Calculated properties

When CsTl2PaBr8 (P2/m) is calculated with hybrid DFT (HSE06), the theoretical energy gap is 2.2 eV.
When Hf2NiRu (#123) is calculated with DFT (r2SCAN), the density of states at the Fermi level with spin-orbit coupling is 0.62 per eV per atom and the cohesive energy per atom with spin-orbit coupling (SOC) is 6.28 eV atom⁻¹.
We ran hybrid DFT (HSE06) on MnInCrO4 (#74) and found that its theoretical minimum direct energy gap is 3.44 eV.
We ran DFT (r2SCAN) on Ti2NiAl3 (#194) and found that its μ0M is 0.33 T and its degree of spin polarisation at the Fermi energy is -31 %.